Compound	Symmetry	Theory	Energy of formation [eV per atom]
Mg3GaN3	R3m, no. 160	HSE	-0.67
Lu6(BO3)4(CO3)2(C2O4)	C2/c	r²SCAN	-2.79